| crystal | case | theory | remark | result |
|---|---|---|---|---|
| the 180° domain wall on (010) in polar orthorhombic (Pca21) ZrO2 | with the tetragonal pattern reversed and the polar layers shifted by half a cell, strained across the polar axis by +3% along a and 0% along b | r²SCAN+rVV10 | - | mean bond length of Zr (inside a domain) 2.177 Å; mean bond length of Zr (at the wall) 2.181 Å; mean bond length of Zr (at the moving wall's transition state) 2.164 Å |
| the head-to-tail 90° domain wall on (011) in polar orthorhombic (Pca21) Hf0.75Zr0.25O2 | a twin that exchanges b and c, by the operation (a,c,-b), cations ordered with one Zr in each 12-atom cell | r²SCAN+rVV10 | - | mean bond length of Zr (inside a domain) 2.158 Å; mean bond length of Hf (inside a domain) 2.143 Å; mean bond length of Zr (at the wall) 2.193 Å; mean bond length of Hf (at the wall) 2.150 Å; mean bond length of Hf (at the moving wall's transition state) 2.164 Å; mean bond length of Zr (at the moving wall's transition state) 2.207 Å |
| the 180° domain wall on (010) in polar orthorhombic (Pca21) Hf0.500Zr0.500O2 | with the tetragonal pattern reversed and the polar layers in register, which is locally Pbca, one random arrangement of 168 sites | r²SCAN+rVV10 | - | mean bond length of Zr (inside a domain) 2.158 Å; mean bond length of Hf (inside a domain) 2.145 Å; mean bond length of Zr (at the wall) 2.157 Å; mean bond length of Hf (at the wall) 2.143 Å |
| a (110) superlattice of perovskite SrTiO3 and BaZrO3 | 3 and 1 cation planes in turn, stress-free, space group Pmc21 | r²SCAN+rVV10 | not checked against measurements | mean bond length of Zr 2.068 Å; shortest bond of Zr 2.026 Å; effective coordination number of Zr 6; largest displacement of Zr from its ideal site 0.05 Å; largest displacement of O from its ideal site 0.27 Å |